Crystal; Space group; System; Method; Calculated band gap [eV]
Li6MgBr8; Fm-3m; on the lattice of Li6MgCl8; HSE06@PBE; 6.12